Simulation summary

hybrid DFT (HSE06) predicts that As2 Mg1 Zn2 (P-3m1, #164) has a calculated E<sub>gap</sub> of 0.7 eV.

linear response in r2SCAN predicts that In4 Li1 Pd3 (R-3m, #166) has a λ<sub>e</sub>-ph of 0.55.

r2SCAN0 gives Y3Cu3Sb4 (I-43d) a V/N of 22 A^3/atom.

QSGW with the vertex gives In3AsS3 (R3m) a fundamental gap from vertex-corrected quasiparticle self-consistent GW of 0.79 eV and an E<sub>g</sub>^dir (QSGW + vertex) of 0.79 eV.

DFT (r2SCAN) gives Ba1 Cs4 F6 (R-3c, #167) a shear elastic modulus of 8 GPa and a Young's modulus of 22 GPa.

hybrid DFT (HSE06) gives Pr2 S2 Se1 (Pnma, #62) a ρ<sub>calc</sub> of 5.61 g/cm³ and an energy relative to competing phases of -8 meV atom⁻¹.

r2SCAN, over all directions predicts that In2 S5 (C2/c, #15) has a conduction-band effective mass of 0.42 mₑ.

DFT (r2SCAN) predicts that the (210) surface of antiperovskite Nd3InN (Pm-3m) has a surface energy per unit area of 1.3 J/m².

linear response in r2SCAN gives L12 scandium trialuminide a λ<sub>e</sub>-ph of 0.20.

anisotropic Eliashberg theory in PBEsol predicts that Ti2GeN (P63/mmc) has an anisotropic Eliashberg T<sub>c</sub> of 0.7 K.

r2SCANh predicts that O5 Ta1 Ti1 Tl1 (Pnma, #62) has a calculated lowest direct bandgap of 3.77 eV, a calculated E<sub>g</sub>^SOC of 3.76 eV, a ρ<sub>calc</sub> of 7.39 g/cm³ and an energy relative to competing phases of 8 meV atom⁻¹.

DFT (r2SCAN) gives NaCaPt4 (F-43m) an rms group velocity of electrons at the Fermi energy of 6.50 10⁵ m/s, an ω<sub>p</sub> (E ∥ a) of 4.41 eV, an ω<sub>p</sub>,b of 4.41 eV and an ω<sub>p</sub> (E ∥ c) of 4.41 eV.

DFT (r2SCAN) gives cadmium germanium phosphide chalcopyrite a ρ<sub>calc</sub> of 4.57 g/cm³, an energy relative to competing phases of -18 meV atom⁻¹ and a cohesive energy per atom of 3.10 eV atom⁻¹. In experiments on it, the density is 4.618 g/cm³ (chalcopyrite, X-ray).

BSE on r2SCAN predicts that Li2 O1 S2 Si1 (Cmc2<sub>1</sub>, #36) has a S K-edge XLD of 0.25 Mb and a Bethe-Salpeter exciton binding energy E<sub>b</sub> of the first S 1s absorption peak of 1.8 eV.

DFT (r2SCAN) predicts that Cu2 Ge1 Mg1 Te4 (I-4, #82) has a pressure coefficient of the highest zone-center phonon frequency of 8.54 cm⁻¹ per GPa, a mode Grüneisen parameter of the highest-frequency zone-center phonon of 1.63, a Raman pressure coefficient ∂ω/∂p (highest-frequency Raman line) of 8.54 cm⁻¹ per GPa, a lowest Grüneisen coefficient of Brillouin-zone-centre vibrations with frequencies exceeding 50 cm⁻¹ of -1.66, a bulk modulus under hydrostatic pressure of 50 GPa and a highest Γ-point phonon frequency without LO–TO splitting of 263 1/cm.

DFT (r2SCAN) predicts that In1 Ti2 Zn1 (P4/mmm, #123) has a maximum atomic magnetic moment μ<sub>max</sub> of 0.86 μ_B, a magnetization of 0.00 T, an unsigned degree of spin polarisation at E<sub>F</sub> of 0.00 % and an energy by which FM order is favored over the best competing order of -7 meV per magnetic atom.